Simulation summary

rev-vdW-DF2 run on Al(N(CH3)2)(CH3O)(ads) on Al3Ta(110) with outermost Al layer finished: d_Al–O of the adsorbed species = 1.83 Å, d_C–O of the adsorbed species = 1.44 Å
r2SCAN+rVV10 run on clean (0001) surface of ruthenium, RuO4 adsorbed on a full inhibitor layer of CF3COOH (bound by CF3COOH → C2O2F3* + ½ H2; 6.3 per nm²), less one molecule per cell,, in-plane cell area 1.57 nm² (remark: not checked against measurements; it binds more strongly between the inhibitors) finished: molecular adsorption energy (negative if bound) = -0.32 eV
r2SCAN + a Boltzmann size-effect model run on fcc Ca (space group Fm-3m), single-crystalline, (111) top surface, in-plane current with I ⟂ [10-1], specularity parameter p = 0 at all surfaces (remark: not checked against measurements) finished: electrical resistivity at T = 295 K for a square cross-section interconnect line with 5 nm width = 28.6 μΩ-cm, electrical resistivity at T = 295 K for a square cross-section interconnect line with 10 nm width = 17.6 μΩ-cm, electrical resistivity at T = 295 K for a square cross-section interconnect line with 20 nm width = 11.8 μΩ-cm
r2SCAN+rVV10//rev-vdW-DF2 run on surface step CH3C(CH)OH(ads) → CH3C(C)OH(ads) + H(ads) on CsCl-structured RuSi(110) with mixed Ru/Si termination (remark: not checked against measurements) finished: ΔE of reaction with adsorbates at infinite separation = -0.07 eV
r2SCAN+rVV10 run on hydroxylated monoclinic HfO2(-111) with terminal and bridging OH densities of 2.3 and 2.3 nm⁻² respectively, band of the rock of CH3 bonded to Si (mixed with the antisymmetric Si-C stretch of CH3 bonded to Si; the 2nd highest in wavenumber of 3 such; 2 modes per cell) at the reacting site after the step O-H* + SiMe3(NMe2) → O-SiMe3* + HNMe2, 1.3 nm² per periodic cell (remark: the product may have lower forms) finished: fraction of the band's vibrational character from the assigned motion = 64 %
r²SCAN run on GaP (space group F-43m), shifted antiphase boundary on (110), after sliding sideways from the ideal structure, repeated every 29 Å (remark: not checked against measurements) finished: calculated BGN = 0.336 eV, valence band maximum relative to that of the perfect crystal = 0.169 eV, E_CBM − E_CBM(perfect crystal) = -0.167 eV
r²SCAN run on amorphous indium zinc oxide with an atomic In:Zn ratio of 1:3, O atom (neighbours Zn at 1.91 Å (which has 3 O), Zn at 2.00 Å (4 O), Zn at 2.01 Å (4 O), In at 2.14 Å (5 O); 3.08 Å from the defect) at an O vacancy (charge +2; the missing O was bonded to 2 In and 2 Zn; nearest metals In at 2.2 Å, Zn at 2.5 Å, Zn at 2.5 Å, In at 2.7 Å and In at 3.2 Å) (remark: not checked against measurements; a learned potential made the glass; without the cell's charged background, about 0.2 eV higher per unit of positive charge; with the core hole its sign may differ) finished: initial-state O 1s binding energy relative to the average for oxygen in the defect-free film = 0.49 eV, ΔEB(O 1s, initial state) with respect to the same site in the defect-free cell = 0.47 eV
transition-state theory on r2SCAN+rVV10 run on amorphous Zr2Al2O7, reaction Al-O + NH3 → Al-NH2 + H-O of one molecule with one Al-O bond, at one 1.83 Å bond picked for a low transition state, with the attacked Al bonded to 5 O, and the leaving O to 2 Al and 1 Zr at angles of 111° and 127° to the bond (remark: not checked against measurements; a learned potential made the glass; other bonds change too; the attacked bond doesn't fully break; no tunnelling or back reaction) finished: log₁₀(k0/s⁻¹) at 25 °C, with the zero-point term absorbed into the prefactor k0 = 15.3, log₁₀(k0/s⁻¹) at 400 °C, with the zero-point term absorbed into the prefactor k0 = 14.1, log₁₀(k0/s⁻¹) at 900 °C, with the zero-point term absorbed into the prefactor k0 = 13.7